Computed values

compound  system  method  remark  logarithmic equilibrium constant log K at 25 °C
the aqueous equilibrium [MoO(OH)3(H2O)] + C2H4O2 ⇌ [MoO(C2H3O2)(OH)2(H2O)2]  ligand, in any protonation state: acetate  ωB97M-V/C-PCM//B3LYP-D4 with no outer waters  not checked against measurements, and ωB97M-V/SMD's mean absolute error on binding constants is 9.3 log units  0.7
the aqueous equilibrium [Hf(OH)2(H2O)6]²⁺ + C2H4O3 ⇌ [Hf(C2H2O3)(H2O)6]²⁺ + 2 H2O  ligand, in any protonation state: glycolate  ωB97M-V/SMD//B3LYP-D4 with 12 explicit outer waters plus a DLPNO-CCSD(T) correction found without them  not checked against measurements, and ωB97M-V/SMD's mean absolute error on binding constants is 2.5 log units  9.2
[WO4]2- + C6H6O3 = [WO3(C6H5O3)(OH)]2- (aqueous)  ligand, in any protonation state: maltolate  DLPNO-CCSD(T)/CBS//B3LYP-D4 plus ωB97M-V/SMD solvation with no outer waters  not checked against measurements, and ωB97M-V/SMD's mean absolute error on binding constants is 9.3 log units  -1.8
[WO4]2- + C6H5NO2 = [WO3(C6H4NO2)(OH)]2- (aqueous)  ligand, in any protonation state: picolinate  PBE0-D3(BJ)/SMD//B3LYP-D4 with 12 explicit outer waters  not checked against measurements, and ωB97M-V/SMD's mean absolute error on binding constants is 2.5 log units  0.7
the aqueous equilibrium [Zr(OH)4(H2O)2] + C6H5NO2 ⇌ [Zr(C6H4NO2)(OH)3(H2O)] + 2 H2O  ligand, in any protonation state: picolinate  ωB97M-V/C-PCM//B3LYP-D4 with no outer waters  not checked against measurements, and ωB97M-V/SMD's mean absolute error on binding constants is 9.3 log units  11.5
ligand exchange [Sn(SO4)(OH)2(H2O)3] + HSO4⁻ + H⁺ → [Sn(HSO4)(SO4)(OH)(H2O)3] + H2O in water  ligand, in any protonation state: sulfate  PBE0-D3(BJ)/SMD//B3LYP-D4 with 12 explicit outer waters  not checked against measurements, and ωB97M-V/SMD's mean absolute error on binding constants is 2.5 log units  -3.5
ligand substitution in aqueous medium ([RuO(OH)4] + C6H8O7 ⇄ [RuO2(C6H6O7)(H2O)] + 2 H2O)  ligand, in any protonation state: citrate  LC-ωPBE-D3(BJ)/SMD//B3LYP-D4 with no outer waters  not checked against measurements, and ωB97M-V/SMD's mean absolute error on binding constants is 9.3 log units  4.3
the aqueous equilibrium [TaO(OH)4(H2O)]⁻ + C6H5NO2 ⇌ [TaO(C6H4NO2)(OH)3]⁻ + 2 H2O  ligand, in any protonation state: picolinate  PBE0-D3(BJ)/SMD//B3LYP-D4 with 12 explicit outer waters  not checked against measurements, and ωB97M-V/SMD's mean absolute error on binding constants is 2.5 log units  6.9